Calculated properties

Calculations on a neutral vacancy on the La sublattice in Ga₃InAg₄La₂ (P4̄m2, No. 115) (30-atom supercell, elemental reference states) with r²SCAN yield an E_form of 3.8 eV.
Calculations on a neutral O interstitial in Al₈ZnNi₆ (R3̄, No. 148) (60-atom supercell, elemental reference states) with r2SCAN+rVV10 yield an E_form of -2.0 eV.
With r²SCAN, we obtain for a neutral P-on-Ga antisite defect in AlGaInP₃ (P2₁, No. 4) (24-atom supercell, elemental reference states) an E_form of 2.9 eV.
Calculations on a neutral vacancy on the Al sublattice in Al₄CuRu (I4/mmm, No. 139) (24-atom supercell, elemental reference states) with r2SCAN+rVV10 yield an E_form of 1.4 eV.
With BEEF-vdW, we obtain for a neutral vacancy on the Se sublattice in Sc₂AsSe (P4/mmm, No. 123) (32-atom supercell, elemental reference states) (remark: doubtful: it includes the strain energy of another functional's geometry) an E_form of 3.7 eV.
With LDA, we obtain for a neutral C interstitial in SrZn (Pnma) (32-atom cell, Sr-rich) (remark: doubtful: it includes the strain energy of another functional's geometry) an E_form of 1.5 eV.
With r²SCAN, we obtain for a neutral vacancy on the Mo sublattice in PtRhMo₂ (P4/mmm, No. 123) (32-atom supercell, elemental reference states) an E_form of 2.2 eV.
With r²SCAN, we obtain for a neutral Ni-on-Cd antisite defect in CdNiLa₂Sb₄ (P4̄m2, No. 115) (32-atom supercell, elemental reference states) an E_form of 0.0 eV.